a-Ge₂₆S₆₄Si₁₀ / r2SCAN+D3 (remark: a learned potential made the glass) / energy of formation: -0.378 eV per atom
a-Si₀.₉Mg₀.₁O₁.₉ / r2SCAN (remark: a learned potential made the glass) / energy of formation: -2.891 eV per atom
a-As₂₄Ga₆Ge₆Se₆₄ / r2SCAN+D3 (remark: a learned potential made the glass) / energy of formation: -0.142 eV per atom
a-Ge₁₈Sb₁₁Te₇₁ / r2SCAN+D3 (remark: a learned potential made the glass) / energy of formation: 0.0419 eV per atom
a-Si₀.₆₂Mg₀.₃₈OxNy (N/(N+O) = 0.07) / r2SCAN (remark: a learned potential made the glass) / energy of formation: -2.759 eV per atom
amorphous La39Si39Ta22 oxynitride with 23% N / r2SCAN (remark: a learned potential made the glass) / energy of formation: -2.788 eV per atom
a-Al₀.₅₅Si₀.₃₆Y₀.₀₉O₁.₆₈ / r2SCAN (remark: a learned potential made the glass) / energy of formation: -3.094 eV per atom
amorphous Ge21S61.6Te17.4 / r2SCAN+D3 (remark: a learned potential made the glass) / energy of formation: -0.134 eV per atom
a-Si₀.₅₂Al₀.₃Y₀.₁₈OxNy (N/(N+O) = 0.34) / r2SCAN (remark: a learned potential made the glass) / energy of formation: -2.447 eV per atom
a-As₃₃Ge₂₇Se₄₀ / r2SCAN+D3 (remark: a learned potential made the glass) / energy of formation: -0.0557 eV per atom
a-Ge₂₄Se₅₆.₂Te₁₉.₈ / r2SCAN+D3 (remark: a learned potential made the glass) / energy of formation: -0.111 eV per atom
a-Si₀.₅₅Al₀.₄₅O₁.₇₇₅ / r2SCAN (remark: a learned potential made the glass) / energy of formation: -2.976 eV per atom
amorphous As59Se33.2Te7.8 / r2SCAN+D3 (remark: a learned potential made the glass) / energy of formation: 0.0446 eV per atom
a-As₁₈Te₈₂ / r2SCAN+D3 (remark: a learned potential made the glass) / energy of formation: 0.117 eV per atom
a-As₂₄Ge₁₁.₅Sb₁₀Se₅₄.₅ / r2SCAN+D3 (remark: a learned potential made the glass) / energy of formation: -0.0991 eV per atom
a-Ge₄₀S₄.₇Se₃₈.₃Si₁₇ / r2SCAN+D3 (remark: a learned potential made the glass) / energy of formation: -0.117 eV per atom
amorphous Mg51Si49 oxide / r2SCAN (remark: a learned potential made the glass) / energy of formation: -2.925 eV per atom
a-Mg₀.₅₇Si₀.₄₃OxNy (N/(N+O) = 0.4) / r2SCAN (remark: a learned potential made the glass) / energy of formation: -2.136 eV per atom
a-Al₀.₆₁Si₀.₃₉O₁.₆₉₅ / r2SCAN (remark: a learned potential made the glass) / energy of formation: -3.021 eV per atom
a-SiOxNy (N/(N+O) = 0.12) / r2SCAN (remark: a learned potential made the glass) / energy of formation: -2.65 eV per atom
a-Si₀.₅₁La₀.₃₁Y₀.₁₈OxNy (N/(N+O) = 0.37) / r2SCAN (remark: a learned potential made the glass) / energy of formation: -2.606 eV per atom
a-Si₀.₇₉Ta₀.₂₁OxNy (N/(N+O) = 0.21) / r2SCAN (remark: a learned potential made the glass) / energy of formation: -2.451 eV per atom
amorphous Si74Y26 oxynitride with 21% N / r2SCAN (remark: a learned potential made the glass) / energy of formation: -2.694 eV per atom
a-Si₀.₄₆Y₀.₃₄Al₀.₂O₁.₇₃ / r2SCAN (remark: a learned potential made the glass) / energy of formation: -3.261 eV per atom